Crystal, System, Method, Remark, Result
"slab model of the orthorhombic Pca21 HfO2 (011) surface (free-standing, 8 cation layers)", "c-axis polarization, 2 H2O added to each side of the slab, in-plane cell area 37 Å²", r2SCAN+rVV10, not checked against measurements; the bare film is only metastable; sensitive to the arrangement of H, "change in ionisation energy from the bare film (from the bulk band edge, mean of both faces) -0.44 eV"
monolayer SnSe2 on a polar monolayer of CuBiP2Se6, "√3×√3 on 1×1 cells, rotated by 30°, the polar layer strained to fit, the polar layer's dipole towards SnSe2, which lies on its side with the Cu", HSE06 on r2SCAN+rVV10 geometries, not checked against measurements, valence band offset (SnSe2's edge minus the polar layer's) -0.376 eV; valence band edge of SnSe2 relative to the vacuum below the polar layer -6.706 eV; conduction band edge of SnSe2 relative to the vacuum below the polar layer -5.224 eV
wurtzite AlN with 16.7% Zn and 16.7% Si on the cation sublattice, "(0001) epitaxial film, -3% biaxial strain, alloy modeled by one Al32Zn8Si8N48 SQS, polarization reversal of 48 formula units along the lowest path found without constraints", GGA-PBEsol, not checked against measurements, switching barrier 98.0 meV per formula unit
(101) surface of α-cristobalite SiO2 with 4.9 Q³ silanols/nm², "band of the Hf-O stretch of OH bonded to Hf (mixed with the Hf-O stretch of O bonded to Hf and Ti; Hf-O stretch of OH bonded to Hf and Ti; one mode per cell) at the reacting site after the step Hf-O-H* + TiCl4 → Hf-O-TiCl3* + HCl (earlier: HfCl4 binds at O-H and loses Cl as HCl, then H2O replaces the grafted group's Cl with OH, releasing HCl (three times)), 1.6 nm² supercell", GGA-PBEsol, the product may have lower forms, mean length of the stretching bonds 1.959 Å